DFT results

formula, method, remark, Em(Bi_Ir–V_Ir) [eV]
Bi diffusion in fcc Ir (bulk), r2SCAN, this method missed its lab check, 2.73